reaction Ni(cyclo[CCHCHCHCH])(CH2CHCH2)* → Ni(CH2CHCH2)* + cyclo[CCHCHCHCH]* on Ni/Si-terminated NiSi(010) (axes b < a < c) by r²SCAN+rVV10//rev-vdW-DF2 (remark: this method puts whole depositions too far uphill; an adsorbate's ring lies on the surface, and has nearly left its metal) => reaction energy (each species adsorbed separately) -0.87 eV
MoCl4 adsorbed on Si-terminated tetragonal MoSi2(112) precovered with 6.5 CH3 per nm², simulation cell of 1.24 nm² in the surface plane by rev-vdW-DF2 (remark: this method missed its lab check on clean surfaces; the surface itself rearranges; the layer rearranges into a higher form than its reference, and a lower one may exist; the layer has a lower arrangement that the search missed; may include a further rebuilding of the surface) => adsorption energy (negative if bound) -0.82 eV
interstitial H near the SiO2/Si0.5Ge0.5(001) interface, with the Si0.5Ge0.5 strained to Si, 8.6 Å inside Si0.5Ge0.5 from interface 1, neighbours 1 Ge + 1 Si (charge +1) and 1 Si (charge -1) by HSE06 (remark: one site in one model; includes a wider rearrangement of the stack; this method missed its lab check) => transition level above valence band of Si0.5Ge0.5 (+1/-1) 0.25 eV, transition level below conduction band of Si0.5Ge0.5 (+1/-1) 0.48 eV, transition level above valence band of amorphous SiO2 (+1/-1) 4.22 eV, transition level below conduction band of amorphous SiO2 (+1/-1) 3.25 eV
Hf2Si2O5N2 with an amorphous structure, one N2 molecule, at one cell's bottleneck, in a ring of 4 Hf, 2 Si, 1 N and 5 O atoms, centred 1.08 Å from the nearest atom of the undisturbed glass, closest contact N to O 2.35 Å by r²SCAN on r²SCAN+rVV10 geometries (remark: not checked against measurements; a learned potential made the glass; bonds of the glass change; for the intact gas, which may also react with the glass; the barrier is only a lower bound for its path) => barrier to permeation (highest point of the easiest path through the glass, relative to the free gas) 4.09 eV, barrier to diffusion (highest point of the easiest path through the glass, relative to the lowest site) 4.34 eV
clean rutile GeO2(110) surface, etch step Cl2(g) → Cl (on 1 Ge) + Cl (on 1 O) (Cl2 breaking its Cl-Cl bond), periodic slab with a lateral area of 1.07 nm² by r²SCAN+rVV10 (remark: sensitive to the slab's thickness) => Cl-Cl distance at the transition state (a bond that the reaction breaks) 2.42 Å, lower bound on the transition state's imaginary frequency 225 cm-1
slab of Ge(111) whose top-layer atoms are each capped with one H, etch step (*Ge)GeCl3 + HCl(g) → *GeH + GeCl4(g) (HCl breaking the last Ge-Ge back bond), periodic slab with a lateral area of 1.25 nm² by HSE06-D3(BJ)//r²SCAN+rVV10 (remark: its k-points omit Γ, so the gap may be too wide) => lowest unoccupied level of the slab (after the step, with any gaseous product gone, relative to vacuum) -3.05 eV
addition reaction Nb((CH3)3CN)(N(CH3)2)3 + BCl3 → Nb(BCl2NC(CH3)3)(N(CH3)2)3Cl in the gas phase by ωB97X-D3(BJ) (remark: a species has a lower, rearranged form) => B-Cl distance (broken bond, in the product) 3.58 Å, B-Cl Mayer bond order (broken bond, in the product) 0.00, Nb-Cl distance (new bond in the product) 2.46 Å, Nb-Cl Mayer bond order (new bond in the product) 1.04, B-N distance (new bond in the product) 1.36 Å, B-N Mayer bond order (new bond in the product) 1.56
aqueous conversion of [In(C3H4N2)3(H2O)3]³⁺ (octahedral, singlet, ligand bound by 3 ring N, protonated at ring N ×3) to [In(C3H4N2)3(H2O)4]³⁺ (pentagonal bipyramidal, singlet, ligand bound by 3 ring N, protonated at ring N ×3), balanced by liquid water; ligand, in any protonation state: imidazole by ωB97M-V/SMD//B3LYP-D4 with no outer waters (remark: not checked against measurements) => standard Gibbs energy change at 25 °C 19.2 kJ/mol
Al(CH3)2Cl* → Al(CH3)Cl* + CH3* on Al-terminated Al3Ti(110) with 17.1 preadsorbed Al atoms/nm², simulation cell of 1.4 nm² in the surface plane by harmonic transition-state theory on rev-vdW-DF2 (remark: this method missed its lab check on clean surfaces' barriers; the barrier may be too high, as the path starts above the reactants' lowest state; may be too fast, as any rise to the separated fragments isn't counted) => log10 of the forward rate constant in s⁻¹ (200 °C) 8.6, log10 of the forward rate constant in s⁻¹ (300 °C) 9.2, log10 of the forward rate constant in s⁻¹ (400 °C) 9.6, log10 of the reaction probability per collision from the gas (300 °C) -0.3
CuAl2 (copper dialuminide) (I4/mcm, #140), freestanding (100) thin film (t = 1.1 nm), 11-layer slab, Al-terminated on both sides, outermost Al–Al interlayer spacing 1.09 Å before relaxation, ordered F adlayer on the top surface at 3.5 atoms/nm², transport along [010] at 300 K by r²SCAN (remark: not checked against measurements; partly reconstructed from the ideal cut) => ballistic conductance per width 10.1 G₀/nm, ballistic conductance per cross-sectional area 0.713 ×10¹⁵ S/m², ratio to the bulk's ballistic conductance per area 0.768, ratio to the bulk's conductivity (at the same constant relaxation time) 0.597, ratio to the clean film's ballistic conductance (along the same crystal direction) 0.868
ZrN (zirconium nitride) (Fm-3m, #225), pulled along [111] under a steady isostatic pressure of 8 GPa, otherwise free to deform, stress and strain zeroed after pressurization by r²SCAN => distance between the Zr-N neighbours that the load stretches most (at 0% tensile strain) 2.271 Å, distance between the Zr-N neighbours that the load stretches most (at 1% tensile strain) 2.274 Å, distance between the Zr-N neighbours that the load stretches most (at 2.5% tensile strain) 2.279 Å, distance between the Zr-N neighbours that the load stretches most (at 5% tensile strain) 2.289 Å, distance between the Zr-N neighbours that the load stretches most (at 7.5% tensile strain) 2.299 Å, distance between the Zr-N neighbours that the load stretches most (at 10% tensile strain) 2.312 Å
gas-phase abstraction Rh(MeCp)(chd) + O → Rh(cyclo[C(CH2)CHCHCHCH])(chd) + OH, chd: 1,3-cyclohexadiene by PW6B95-D3(BJ)//ωB97X-D3(BJ) (remark: the same calculation in ωB97M-V missed its lab check on activation energies; the saddle lies below the separated products; a far lower saddle may exist) => activation enthalpy at 298 K (from separated reactants, triplet path) -92.3 kJ/mol
the gas-phase ligand exchange Sn(CH3)Cl + Al(CH3)3 → Sn(CH3)2 + Al(CH3)2Cl by collision-limit rate theory on CCSD(T)//ωB97X-D3(BJ) (remark: not checked against measurements; no saddle was found, and the real rate may be far lower) => log10 of an upper bound on the rate constant in cm³ molecule⁻¹ s⁻¹ (100 °C, high-pressure limit) -9.5, log10 of an upper bound on the rate constant in cm³ molecule⁻¹ s⁻¹ (200 °C, high-pressure limit) -9.5, log10 of an upper bound on the rate constant in cm³ molecule⁻¹ s⁻¹ (300 °C, high-pressure limit) -9.4, log10 of an upper bound on the rate constant in cm³ molecule⁻¹ s⁻¹ (400 °C, high-pressure limit) -9.4
low-cristobalite SiO2(101) (single-silanol coverage: 4.9 nm⁻²), band of the antisymmetric Si-O stretch of O bonded to two Si (one mode per cell) at the reacting site before the step O-SiMe3* + Si2Cl6 → O-Si(SiCl3)Cl2* + SiMe3Cl (earlier: SiMe3(NMe2) binds at O-H and loses NMe2 as HNMe2; SiCl3 = trichlorosilyl), lateral cell size 1.6 nm² by r²SCAN+rVV10 => mean length of the stretching bonds 1.626 Å, Cartesian force constant between the bond's two atoms (along the bond) 25.6 eV/Å²
EtOH adsorbed on bare α-Al2O3(1-102), adsorbed without dissociation, 0.82/nm² by r²SCAN+rVV10 => shortest bond from adsorbate O to surface Al 1.91 Å, shortest hydrogen bond (O-H···O, from the adsorbate's H to the acceptor) 1.59 Å, largest change in O-H bond length on adsorption 0.067 Å, largest change in C-O bond length on adsorption 0.014 Å
amorphous indium gallium oxide with an atomic In:Ga ratio of 1:5, O atom (bonded to 1 In and 2 Ga; 3.95 Å from the defect) at an O vacancy (charge +2; the missing O was bonded to 1 In and 2 Ga; nearest metals Ga at 2.4 Å, Ga at 2.6 Å, In at 2.6 Å, In at 3.0 Å and Ga at 3.1 Å) by HSE06 on r²SCAN geometries (remark: such values missed their lab check; a learned potential made the glass; includes a lasting rearrangement of the glass) => quadrupole coupling C_Q of ¹⁷O 1.92 MHz
GeSe2 with an amorphous structure, reaction Ge-Se + H2 → Ge-H + H-Se of one molecule with one Ge-Se bond, local geometry of one site selected for a low transition state: Ge–Se 2.56 Å, Ge–Se–Ge 111°, 2 Se nearest neighbours at the attacked Ge, 2 Ge at the leaving Se by r²SCAN+rVV10 (remark: a learned potential made the glass; other bonds change too) => zero-point correction to the reaction energy (from the free gas and the empty glass) 0.11 eV
amorphous 3:2:1 indium-gallium-zinc oxide, O atom (bonded to 2 Ga and 1 Zn; 3.05 Å from the defect) at interstitial H (charge -1; as a hydroxyl; nearest metals Zn at 2.2 Å, Zn at 2.4 Å, Zn at 2.5 Å, In at 3.0 Å and In at 3.1 Å) by r²SCAN (remark: not checked against measurements; a learned potential made the glass; the structure isn't a minimum in HSE06; it may ionize in a larger cell; metals trap two of the electrons, and in HSE06 such forms are almost never as stable as charge +1; without the cell's charged background, about 0.2 eV higher per unit of positive charge; with the core hole its sign may differ) => initial-state O 1s binding-energy shift (relative to its element's mean in the defect-free film) 0.34 eV, initial-state O 1s binding-energy shift (relative to the same atom without the defect) -0.12 eV
an extra N atom in amorphous W4N, mean over cells, without zero-point energy by r²SCAN (remark: not checked against measurements; the glass itself settled at a saddle, which makes this unsure; exchange with the host's own atoms wasn't searched, and may be easier; for H in metallic glasses such barriers are mostly above the measured ones; a learned potential made the glass) => activation energy of permeation (per atom, from N2 gas) 0.82 eV
amorphous gallium zinc oxide with an atomic Ga:Zn ratio of 2:1, O atom (bonded to 3 Ga; 2.79 Å from the defect) (the lower in coupling of 2 such) at an O vacancy with two H 3.4 and 5.8 Å away (charge +2; as one H on metal and a hydroxyl; the missing O was bonded to 2 Ga and 1 Zn; the metals nearest to the vacant site are Ga at 1.7 Å, Ga at 2.0 Å, Zn at 2.2 Å, Ga at 3.3 Å and Zn at 3.4 Å) by LAK on r²SCAN geometries (remark: such values missed their lab check; a learned potential made the glass; includes a lasting rearrangement of the glass) => quadrupole coupling C_Q of ¹⁷O 5.13 MHz
reaction TiCpCl3* → TiCpCl2* + Cl* on Si-terminated C54-TiSi2(111) precovered with 17.6 Ti per nm², simulation cell of 1.36 nm² in the surface plane by harmonic transition-state theory on optB88-vdW//rev-vdW-DF2 (remark: the same calculation in rev-vdW-DF2 missed its lab check on clean surfaces' barriers; may be too fast, as any rise to the separated fragments isn't counted) => log10 of the reaction probability per collision from the gas (300 °C) 0.0
H2O2-induced Ge–N bond breaking without O–O dissociation at an oxidized germanium nitride surface in water (cluster model: GeF3-NH2), 3 extra explicit H2O, [etchant] = 1 M, associative pathway by r²SCAN-D4/SMD//B3LYP-D4 (remark: this method missed its lab check) => Gibbs energy barrier at 25 °C (largest rise from the reactants or any minimum reached first) 77.5 kJ/mol, log10 of the Eyring rate per bond in s⁻¹ (25 °C, 1 mol/L of etchant) -0.8
Al3Sc (scandium trialuminide) (Pm-3m, #221), freestanding (111) thin film (t = 0.71 nm), slab of 3 atomic layers, ordered H adlayer (3.5 atoms/nm²) on the top surface, 300 K, transport along [10-1] by r²SCAN (remark: not checked against measurements; for the clean film: very sensitive to the Fermi level) => ratio to the clean film's ballistic conductance (along the same crystal direction) 1.28
amorphous 3:1:1 indium-gallium-zinc oxide, In atom (neighbours O at 2.10, 2.12, 2.22, 2.29 and 2.33 Å; H at 1.90 Å; nearest metal In at 3.25 Å; 1.9 Å from the defect) at interstitial H (charge -1; as H on metal; nearest metals In at 1.9 Å, In at 2.0 Å, Zn at 2.7 Å, Ga at 2.9 Å and In at 3.4 Å) by HSE06 on r²SCAN geometries (remark: such values missed their lab check, which had only other elements; a learned potential made the glass; usually not the lowest form at this charge) => quadrupole coupling C_Q of ¹¹⁵In 303 MHz, field-gradient asymmetry η 0.66